DFT results

Within GFN1-xTB (tight binding), Ga3Al2PAs4 (space group R3m) ([0001] axis strained uniaxially by -2%) is found to have a mean atomic volume of 22.5 Å³ per atom.

Within DFT (PBE), the yttrium lutetium tantalum oxide YLuTa2O8 (space group P2) (remark: doubtful) is found to have a longest center-to-vertex distance in the O coordination polyhedron of 2.250 angstrom.

A sheet of Li4OI2 (+1.5% biaxial strain in its plane) was studied in DFT-LDA, where its ionization energy equals 6.34 eV.

Within DFT (PBEsol), Nb4CP3 (space group Pmmm) (at 5 gigapascals) is found to have a lattice parameter a of 3.367 angstrom, a lattice constant b of 4.861 angstrom, a c lattice constant of 7.035 angstrom, a density of 6.872 g/cm^3, a nearest-neighbor distance averaged over all atoms of 2.347 angstrom and a min. C–1NN distance of 2.209 angstrom.

Within DFT (PBE), lanthanum lutetium oxide (LaLuO3) (space group P3m1) is found to have a lattice parameter a of 3.786 angstrom, a c lattice constant of 17.96 angstrom, a density of 8.089 g/cm^3, a nearest-neighbor distance averaged over all atoms of 2.331 angstrom, a min. O–1NN distance of 2.188 angstrom and a longest center-to-vertex distance in the O coordination polyhedron of 3.157 angstrom.

PtPdGeSi (space group Pmn21) was studied in r2SCAN meta-GGA, where its DOS within ~0.2 eV of EF equals 0.227 states/eV per atom.

Within DFT (PBE), the Pt-Co-Cu-Al compound PtCo3CuAl3 (space group P4mm) (remark: doubtful) is found to have a DOS within ~0.2 eV of EF of 0.519 states/eV per atom.

AlBN2 (space group Pmmn) was studied in rev-vdW-DF2 (remark: doubtful), where its hole eff. mass (directional harmonic avg.) equals 1.052 m₀.